{"formula": "Ag3CuNi2Sn2", "sg": "Pm", "case": "uniaxial strain ε = +2% along [001]", "xc": "GGA-PBEsol", "volume [Å^3/atom]": 15.6}
{"formula": "CrFe3V4O16", "sg": "C2", "xc": "PBE+U", "unit cell dimension a [Å]": 10.06, "b [Å]": 9.076, "lattice constant c [Å]": 6.945, "β angle of the conventional unit cell [deg]": 107.2}
{"formula": "Si2CGe", "sg": "P3m1", "case": "-2% (10-10) biaxial strain", "xc": "PET-OMAD-S (machine-learned potential)", "E(ε) − E(0) [meV atom⁻¹]": 9.006, "mean biaxial stress (tension positive) [GPa]": -4.692}
{"formula": "ordered Si0.5Ge0.5", "sg": "P3m1", "case": "uniaxial strain ε = +1% along [0001]", "xc": "HSE", "theoretical minimum direct band gap [eV]": 1.578}